Computed values

## amorphous SiO2 with 4.1 OH/nm², reaction O-H* + Ta(NMe2)5 → O-Ta(NMe2)4* + HNMe2 (Ta(NMe2)5 = pentakis(dimethylamido)tantalum) at a full inhibitor layer of acetic acid (bound by AcOH + OH* → C2H3O2* + H2O; 3.4 per nm²), less one molecule per cell,, 1.45 nm² cell
optB88-vdW//r2SCAN+rVV10 results
remark: not checked against measurements; from a constrained structure, not a true saddle; one patch of a glass that a learned potential made; the slab has a lower form
transition-state energy relative to the separated reactants: -0.90 eV
activation energy from the adsorbed state: 0.23 eV
shift of the transition-state energy by the inhibitor, inhibited less uninhibited surface, each at its best site: 0.56 eV

## a-InGaZnO4 (low density, 5.53 g/cc), O atom (bonded to 2 Ga and 1 Zn; 2.49 Å from the defect) at interstitial H (charge -1; as a hydroxyl; nearest metals Ga at 2.4 Å, Zn at 2.5 Å, Zn at 2.5 Å, Zn at 2.9 Å and Ga at 3.1 Å)
HSE06 on r2SCAN geometries results
remark: such values missed their lab check; a learned potential made the glass; it may ionize in a larger cell; metals trap two of the electrons, and in HSE06 such forms are almost never as stable as charge +1; includes a lasting rearrangement of the glass
electric quadrupole coupling constant C_Q of the O-17 nucleus: 5.60 MHz